Calculated properties

| compound | space group | functional | remark | surface energy [J/m²] |
|---|---|---|---|---|
| cubic Na₄ZnGa₁₂P₁₀ (211) | No. 217 | r²SCAN | may be polar | 0.78 |